Relaxed structures from a DFT study of Al on In's site next to Mo on In's site in In2O3 (Ia-3); on the In site with 6 O at a mean 2.18 Å and the In site with 6 O at a mean 2.19 Å

They can include metastable forms, forms that only their symmetry keeps from distorting, and reference structures, such as a clean host or a free molecule. Many lattices were held, and may come from another functional. Learned potentials proposed many of the starting structures, and made any amorphous part.

A supercell with the defect (1 Al, 62 In, 1 Mo and 96 O atoms, charge +2, net moment 1 μB), relaxed in HSE06:
160
Lattice="0 -10.157 -10.157 0 -10.157 10.157 -10.157 0 10.157" pbc="T T T"
In -2.219 -10.14 -7.581
O -0.995 -11.585 -6.418
O -1.401 -8.817 -6.042
In -0.019 -15.233 -5.06
In -2.544 -12.325 -5.054
Al -4.999 -10.326 -4.909
O -3.798 -8.945 -4.254
O -1.425 -13.893 -4.093
O -4.221 -11.524 -3.757
O -1.373 -11.131 -3.652
O -1.003 -6.516 -3.742
In -0.001 -12.701 -2.869
In -2.194 -15.24 -2.529
In -2.898 -10.157 -2.547
In -2.212 -5.099 -2.547
In -5.087 -12.699 -2.188
In -0.002 -7.618 -2.198
O -3.735 -14.255 -1.434
O -6.405 -11.114 -1.421
O -1.351 -9.183 -1.429
O -4.111 -8.75 -1.383
O -0.965 -13.819 -1.338
O -0.982 -3.657 -1.341
O -1.412 -16.574 -0.971
O -3.656 -11.503 -0.99
O -1.421 -6.422 -0.97
In -2.536 -13.038 -0.005
In -7.625 -12.344 -0.003
In -5.071 -10.164 0.009
In -0.002 -10.161 -0.004
In -2.541 -7.958 -0.011
In -5.07 -5.076 0.002
In -0.009 -5.073 -0.001
In -2.54 -2.881 0.003
O -3.645 -16.563 0.948
O -1.418 -11.501 0.963
O -6.504 -8.811 0.956
O -3.656 -6.419 0.968
O -1.441 -1.329 0.986
O -0.972 -18.894 1.333
O -4.106 -13.812 1.339
O -6.056 -11.577 1.343
O -0.975 -8.745 1.343
O -1.339 -14.263 1.423
O -8.824 -11.119 1.411
O -3.735 -9.181 1.404
O -6.414 -6.038 1.414
O -1.34 -4.111 1.427
O -4.102 -3.63 1.36
In 0.001 -12.706 2.192
In -5.079 -7.61 2.194
In -0.014 -2.535 2.196
In -2.872 -15.233 2.532
In -7.276 -10.157 2.539
In -2.211 -10.173 2.522
In -2.879 -5.064 2.541
In -5.082 -12.702 2.879
In -10.148 -7.613 2.879
In -0.021 -7.639 2.873
In -5.03 -2.468 2.932
O -4.125 -16.683 3.717
O -1.355 -16.217 3.66
O -6.428 -14.302 3.671
O -9.19 -13.879 3.728
O -0.991 -11.597 3.719
O -3.742 -11.133 3.656
O -8.808 -9.186 3.664
O -6.043 -8.74 3.728
O -4.097 -6.47 3.731
O -1.313 -6.058 3.67
O -6.41 -4.012 3.662
O -3.808 -0.808 3.831
O -3.664 -13.906 4.104
O -6.506 -11.526 4.111
O -1.401 -8.826 4.117
O -8.729 -6.405 4.107
O -3.641 -3.687 4.116
In -0.011 -10.207 5.027
In -2.567 -17.486 5.06
In -5.059 -15.253 5.061
In -0.004 -15.231 5.077
In -7.619 -13.065 5.083
In -2.552 -12.362 5.079
In -10.146 -10.163 5.083
In -5.085 -10.163 5.078
In -7.615 -7.958 5.079
In -2.544 -7.281 5.081
In -5.073 -5.056 5.081
In -7.585 -2.832 5.09
O -6.586 -16.749 5.997
O -3.659 -8.819 6.049
O -6.49 -6.413 6.041
O -1.436 -13.897 6.054
O -8.747 -11.525 6.054
O -6.356 -19.493 6.275
O -6.043 -13.901 6.431
O -4.114 -11.593 6.423
O -9.182 -8.746 6.432
O -0.943 -6.536 6.42
O -6.05 -3.651 6.423
O -3.776 -16.283 6.476
O -8.806 -14.294 6.495
O -1.328 -11.108 6.486
O -6.421 -9.191 6.501
O -3.719 -6.048 6.493
O -8.813 -4.079 6.498
In -5.091 -17.862 7.226
In -0.011 -12.701 7.281
In -5.077 -7.618 7.273
In -7.957 -10.158 7.626
In -2.885 -10.156 7.616
In -7.285 -5.079 7.613
In -7.277 -15.228 7.655
In -10.136 -17.743 7.973
In -5.075 -12.705 7.967
O -3.738 -14.279 8.727
O -1.313 -9.173 8.698
O -6.051 -16.67 8.754
O -8.809 -16.196 8.752
O -9.179 -11.578 8.82
O -6.418 -11.126 8.767
O -4.099 -8.736 8.829
O -6.054 -6.507 8.812
O -8.818 -6.051 8.751
O -9.17 -1.41 8.79
O -8.71 -18.974 9.069
O -6.492 -13.884 9.198
O -3.658 -11.498 9.187
O -8.728 -8.814 9.206
O -6.51 -3.727 9.179
In -7.609 -17.433 10.147
In -0.003 -10.16 10.138
In -5.074 -5.064 10.132
In -10.154 -15.234 10.177
In -7.614 -12.348 10.175
In -5.069 -10.157 10.175
In -2.526 -7.962 10.153
In -7.619 -7.277 10.163
O -8.728 -13.89 11.135
O -8.746 -3.721 11.123
O -6.493 -8.812 11.221
O -9.169 -16.663 11.497
O -6.424 -6.027 11.547
O -6.047 -11.562 11.56
O -8.811 -11.125 11.602
O -3.751 -9.174 11.61
O -9.174 -6.487 11.555
In -5.068 -7.562 12.301
In -7.942 -15.214 12.706
In -7.274 -10.188 12.731
In -7.95 -5.054 12.66
O -9.164 -13.784 13.908
O -8.782 -9.196 13.865
O -6.33 -8.392 13.975
O -6.343 -11.306 14.416
O -8.666 -6.561 14.354
Mo -7.594 -7.942 15.191
O -8.742 -11.455 16.191
O -8.917 -8.553 16.422
In -7.887 -10.188 17.732
